DFT results

## La2NiSn3 in Pmm2
hybrid DFT (HSE06) results
E_form: -0.73 eV atom⁻¹

## TiNbMoCu in F-43m, -0.5% biaxial strain in the (001) plane
DFT (r2SCAN) results
electronic density of states near the Fermi level (within about 0.2 eV): 0.943 states/eV per atom
average Fermi velocity: 3.480 10⁵ m/s
strain energy: 0.375 meV per atom
average in-plane normal stress (+ tensile, − compressive): -0.813 GPa